Simulation summary

Crystal; Space group; Functional; Remark; Highest Γ-point phonon frequency [cm-1]
In3 N1 P2; No. 156; PET-MAD-S 1.6 (machine-learned potential); without LO-TO splitting; 516
Al1 As2 In2 Sb1; No. 119; LDA; without LO-TO splitting; 333